- PdTaNbSe6, nanosheet, strained +1.2% along both in-plane axes: DFT-LDA calculated electronic band gap 0.00 eV
- PdAgCu2 [P4/mmm], +1.5% biaxial strain in the (001) plane: EAM (force field) V/N 14.1 Å3/atom
- Bi2InGaO6 [P-6m2]: SevenNet-0 (machine-learned potential) K0 139 GPa
- Mg2TiSiO6 [R3]: GGA-PBEsol (remark: doubtful: it includes the strain energy of another functional's geometry) ΔEf -2.87 eV atom⁻¹
- Cs3YBr6 [Fm-3m]: DFT-LDA V/N 42.0 Å3/atom
- PtNiCu [P3m1]: GGA-PBEsol magnetization M 0.20 μB per atom
- SnPb2S3 [I4/mmm], -0.75% uniaxial strain parallel to [001]: GGA-PBE strain energy per atom 0.592 meV atom⁻¹, axial stress under uniaxial loading (tensile positive) -0.957 GPa
- Zr3TiN4 [Pm-3m]: GGA-PBEsol unit-cell edge length a 4.487 Å, mass density 6.939 g cm⁻³, mean distance to the closest neighbouring atom 2.244 Å